Simulation summary

According to r2SCAN+rVV10, a surface Pt atom (bonded to 9 Pt, and to Ru of the adsorbate; 0.8 Å below the adsorbate-free surface's top heavy atom) beside the adsorbed product of the step RuCp2 → C10H9Ru* + H* (RuCp2 dissociates at a C-H bond of a ring) on O-covered Pt(111) (0.25 ML, fcc sites, 2×2) (coverage 0.94 per nm²) (remark: the program warned about the relaxation's electronic state; the product may have lower forms) has a smallest bond length d(Pt–Pt) of 2.71 Å, a longest Pt–Pt bond of 3.04 Å and a platinum–ruthenium bond distance to the adsorbate of 2.94 Å.